DFT results

At the r²SCAN molecular dynamics level, one impact of a neutral 4 eV Xe atom on bare Pt(111) (incident at 45° from the normal, on a line that passes 1.08 Å from Pt at the top and 1.87 Å from Pt at the top, slab at 0 K, depths below the host's highest atom, negative above it) (remark: one trajectory, not a mean) shows a kinetic energy of the projectile at t = 161.1 fs of 1.93 eV, a kinetic energy of the projectile at t = 173.1 fs of 1.87 eV, a kinetic energy of the projectile at t = 245.1 fs of 2.55 eV, a kinetic energy of the projectile at t = 281.1 fs of 2.61 eV, a kinetic energy of the projectile at t = 317.1 fs of 2.60 eV and a kinetic energy of the projectile at t = 389.1 fs of 2.53 eV.
At the rev-vdW-DF2 level, CH₃C(CH₃)C(CH₃)CH₃/RuSi(110) (CsCl-type, Ru/Si-terminated) shows a d_min(C–Ru), adsorbate C to surface Ru of 2.44 Å and a longest C-C bond length in the adsorbate of 1.52 Å.